[PBEsol] Sn3GeSi2N8 in R3m, Si(N)× (next to 1 Ge), 28-atom supercell: calculated energy gap between occupied and unoccupied states = 0.000 eV
[LDA] MgGa2GeN4 in I-42m, S(N), 12.5% S doping: calculated energy gap between occupied and unoccupied states = 0.000 eV
[r2SCAN] SnSi3C2Ge2 in C2, V(Ge)×, 32-atom supercell: calculated energy gap between occupied and unoccupied states = 0.133 eV
[HSE06+D3(BJ)] Bi8Se3 in C2/m, P(Se) (6-fold site), substituted fraction x = 1/9: calculated energy gap between occupied and unoccupied states = 0.000 eV
[LDA] SnGe6Si9 in Pm, Li(i)×, 32-atom supercell: calculated energy gap between occupied and unoccupied states = 0.000 eV
[SCAN+rVV10] In7AlAs8 in Pmm2, Al(In)× (site 2 of 5), 32-atom supercell: calculated energy gap between occupied and unoccupied states = 0.180 eV
[HSE06] Sn5Ge2Si5 in P1: calculated energy gap between occupied and unoccupied states = 0.023 eV
[HSE06] In4Al3As6Sb in Cm, V(As)× (site 3 of 6), 42-atom supercell: calculated energy gap between occupied and unoccupied states = 0.000 eV
[HSE06] trigonal LiNbO3, Cr(Nb), substituted fraction x = 1/8: calculated energy gap between occupied and unoccupied states = 2.226 eV, M_tot per cell = 1 Bohr magnetons, largest atomic spin magnetic moment = 1.047 Bohr magnetons
[DD-r2SCANH] NaSrCuF6 in P312, Cu(i)×, 27-atom supercell (remark: doubtful: the k-mesh, or the interpolation on it, may be too coarse): calculated energy gap between occupied and unoccupied states = 1.028 eV
[CAM-B3LYP] KInW2O8 in P-3m1, V(O)× (1-fold site), 36-atom supercell: calculated energy gap between occupied and unoccupied states = 6.430 eV
[PBEsol] CdHgS2 in P3m1, I(S) (next to 4 Cd), substituted fraction x = 1/16: calculated energy gap between occupied and unoccupied states = 0.000 eV